compound & symmetry & system & theory & mean NN distance [Å] & film thickness t from the outermost nuclear positions [Å] & separation of the closest pair of atoms [Å] \\
\hline
triclinic In4Ag5 & P-1 & (001) surface plane, t_film = 8.8 Å & DFT (r2SCAN) & 2.811 & 7.136 & 2.780 \\
rhombohedral CsClF6 & R-3m & (11-20) surface plane, t_film = 11.4 Å & DFT (r2SCAN) & 1.956 & 11.35 & 1.751 \\